Simulation summary

formula & case & method & remark & energy change on moving the defect from bulk TiSi2 to the boundary (negative if energetically favourable) [eV] \\
\hline
diffusion of the interstitial N along the coincidence interface of C54 TiSi2(001) with Si-terminated 3C-SiC(111) & matched at 3:7 surface cells, rotated by 10.7°, SiC strained by 1.6% and 1%, with a the shortest axis and c the longest & r2SCAN & this method missed its lab check; an idealized interface & -2.59 \\